Calculated properties

DFT (r2SCAN) run on YCu₂Al [P6₃/mmc] finished: unscreened free-carrier plasma energy ħω_p = 4.97 eV, minimum unscreened ħω_p over polarizations = 3.66 eV, ħω of the lowest plasmon = 13.70 eV, negative of the ratio of the real to the imaginary part of the permittivity at 633 nm = 0.21, αs (opaque sample) = 40 %, visible light transmittance of a 10 nm film = 33 %
DFT (r2SCAN) run on Sc₂RuPt [P4/mmm] finished: unscreened free-carrier plasma energy ħω_p = 4.32 eV, minimum unscreened ħω_p over polarizations = 3.90 eV, ħω of the lowest plasmon = 11.79 eV, negative of the ratio of the real to the imaginary part of the permittivity at 633 nm = 0.40, αs (opaque sample) = 40 %, visible light transmittance of a 10 nm film = 35 %
DFT (r2SCAN) run on D022-MgAl₃ finished: unscreened free-carrier plasma energy ħω_p = 10.04 eV, minimum unscreened ħω_p over polarizations = 9.92 eV, ħω of the lowest plasmon = 14.70 eV, negative of the ratio of the real to the imaginary part of the permittivity at 633 nm = 1.1, αs (opaque sample) = 13 %, visible light transmittance of a 10 nm film = 8 %
DFT (r2SCAN) run on Mg₃WRh₄ [P4/mmm] finished: unscreened free-carrier plasma energy ħω_p = 5.03 eV, minimum unscreened ħω_p over polarizations = 2.84 eV, ħω of the lowest plasmon = 13.86 eV, negative of the ratio of the real to the imaginary part of the permittivity at 633 nm = 0.37, αs (opaque sample) = 36 %, visible light transmittance of a 10 nm film = 27 %
DFT (r2SCAN) run on Ca₃Al₂Si₂ [Immm] finished: unscreened free-carrier plasma energy ħω_p = 2.62 eV, minimum unscreened ħω_p over polarizations = 0.96 eV, ħω of the lowest plasmon = 0.74 eV, onset of interband transitions = 0.69 eV, energy width of the transparent range above the plasmon = 0.00 eV, αs (opaque sample) = 58 %
DFT (r2SCAN) run on CuAl [P21/m] finished: unscreened free-carrier plasma energy ħω_p = 6.12 eV, minimum unscreened ħω_p over polarizations = 5.58 eV, ħω of the lowest plasmon = 16.82 eV, negative of the ratio of the real to the imaginary part of the permittivity at 633 nm = 0.09, αs (opaque sample) = 32 %, visible light transmittance of a 10 nm film = 13 %
r2SCAN+rVV10 run on BaSrSn2Sb [Imm2] finished: unscreened free-carrier plasma energy ħω_p = 2.56 eV, minimum unscreened ħω_p over polarizations = 2.43 eV, ħω of the lowest plasmon = 11.06 eV, αs (opaque sample) = 60 %, visible light transmittance of a 10 nm film = 36 %, width of the hyperbolic region = 0.04 eV
DFT (r2SCAN) run on Ta₄Rh₅Ir₄ [I4/m] finished: unscreened free-carrier plasma energy ħω_p = 2.92 eV, minimum unscreened ħω_p over polarizations = 2.79 eV, ħω of the lowest plasmon = 13.98 eV, αs (opaque sample) = 39 %, visible light transmittance of a 10 nm film = 13 %, width of the hyperbolic region = 0.00 eV